First-principles data

According to DFT-r2SCAN, trigonal NbMoAl<sub>10</sub> (P312) has a phonon-limited resistivity at 300 K of 23.5 μΩ cm.
At the TASK level, Cu2GeO3 (Cc) shows a mean electron effective mass of 0.62 m_e.
At the DFT-PBEsol level, tetragonal MgLa<sub>3</sub>Y<sub>2</sub> (P4/mmm) (+1.5% uniaxial strain along [110]) shows a density of states within about 0.2 eV of the Fermi level of 1.408 states/eV per atom, an energy relative to the unstrained cell of 0.517 meV/atom and a uniaxial stress, positive in tension of 0.398 GPa.
At the DFT-r2SCAN level, orthorhombic Ti<sub>3</sub>Mn (Immm) shows a volume of 15.1 Å³/atom.
At the DD-r2SCANH level, cubic MnHfF<sub>6</sub> (Fm-3m) shows a net magnetic moment of 0.62 μB/atom.
According to DFT-PBEsol, tetragonal FePb<sub>2</sub> (I4/mcm) has a transverse speed of sound in a polycrystal of 1.744 km/s and an elastic Debye temperature of 208.3 K.
At the HISS level, tetragonal Ru<sub>5</sub>PdSi<sub>4</sub> (P4/mmm) (on the lattice of Ru5GeSi4) shows a density of states within about 0.2 eV of the Fermi level of 0.415 states/eV per atom.
According to DFT-HSE06, cubic ScZrRuCo (F-43m) (remark: doubtful: a missing or small moment may come from starting with too little spin, or none) has a density of states within about 0.2 eV of the Fermi level of 0.241 states/eV per atom, a mean Fermi velocity of 3.801 10⁵ m/s, a shear modulus (Hill average) of 92.49 GPa, a Young's modulus (Hill average) of 233.6 GPa, an elastic constant C11 of 310.7 GPa and an elastic constant C12 of 90.97 GPa.
According to mTASK, orthorhombic In<sub>2</sub>AlAs<sub>3</sub> (C222<sub>1</sub>) (on the lattice of In2AlP3) has a calculated band gap of 2.33 eV.
At the DFT-r2SCAN level, orthorhombic Ti<sub>5</sub>Sn (Cmmm) shows a phonon-limited resistivity at 300 K of 83.2 μΩ cm.
At the DFT-PBEsol level, Hf2SiGe (Pmn21) shows a formation energy of -0.80 eV/atom.
At the HISS+SOC level, Ra2ZnSeO6 (Fm-3m) (remark: without LO-TO splitting) shows a highest zone-center phonon frequency of 692 cm-1.
According to DFT-HSE06, monoclinic InScGaY<sub>2</sub>N<sub>5</sub> (Cm) has a calculated smallest direct gap of 3.019 eV.
According to DFT-r2SCAN, brownmillerite Sr<sub>2</sub>In<sub>2</sub>O<sub>5</sub> (Ima2) (-2.4% biaxial strain in the (100) plane) has a lowest optical phonon at the zone centre (negative if imaginary) of 40.86 cm⁻¹, a mean electronic relative permittivity of 3.850 and a long-wavelength refractive index (mean over directions) of 1.962.
According to N12, tetragonal ordered SrSe<sub>0.5</sub>Te<sub>0.5</sub> (P4/mmm) has a formation energy of -1.66 eV/atom.
According to DFT-r2SCAN, CaLuCo2Ge2 (C2/m) has a volume of 18.0 Å³/atom.
According to mTASK, monoclinic ordered Cs<sub>0.4</sub>Na<sub>0.6</sub>H (C2/m) has a calculated smallest direct gap of 6.749 eV.
At the MACE-MPA-0 (machine-learned potential) level, triclinic Na<sub>2</sub>CdZn<sub>3</sub>AlGaS<sub>8</sub> (P1) shows a formation energy of -0.92 eV/atom.
At the DFT-PBEsol level, orthorhombic Sc<sub>4</sub>CuRuAg<sub>4</sub> (Cmmm) shows a calculated band gap of 0.00 eV.
At the LAK level, rhombohedral Pb<sub>4</sub>HgS<sub>3</sub>Se<sub>2</sub> (R3m) (remark: doubtful: it includes the strain energy of another functional's geometry) shows a formation energy of -0.55 eV/atom.
According to DD-RSH-CAM, trigonal B<sub>2</sub>AsP (P3m1) (3 + 3 superlattice) has a calculated band gap of 1.52 eV.
According to DFT-PBEsol, tetragonal CaPt<sub>3</sub>Ga<sub>4</sub> (P4/mmm) has a bulk modulus of 118 GPa.
According to EAM (force field), tetragonal Ti<sub>2</sub>MoNi (P4/mmm) (remark: without LO-TO splitting) has a highest zone-center phonon frequency of 256 cm-1.
At the DFT-HSE06 level, cubic Y<sub>6</sub>Al<sub>2</sub>C (Fm-3m) (on the lattice of Y6Al2O) shows a calculated band gap of 0.00 eV.